{"compound": "La2PdPt3Al2", "space_group": "P3m1", "method": "r²SCAN", "average Bader volume per La atom [Å3]": 21.6, "average Bader volume per Pd atom [Å3]": 23.4, "average Bader volume per Pt atom [Å3]": 27.5, "average Bader volume per Al atom [Å3]": 8.6}